When ZrAgGe in No. 129 is calculated with r2SCAN, the net magnetic moment μ is 0.00 μB per atom.
When ordered Ba1.5Sr0.5Ir in No. 164 is calculated with r2SCAN, for the best-conducting or the mean polarisation (remark: above a zero of ε1 at 0.81 eV that is too damped to count), the lowest plasmon excitation energy (polarization-averaged or polarized along the best-conducting direction) is 8.43 eV.
When Pt5TlAs in P4/mmm is calculated with r2SCAN, the net magnetic moment μ is 0.00 μB per atom.
When Na2LiAlF6 in No. 225 is calculated with r2SCAN+rVV10, the mass per unit volume is 3.11 g/cm^3, the energy relative to competing phases is 28 meV per atom and the cohesive energy is 4.74 eV atom⁻¹.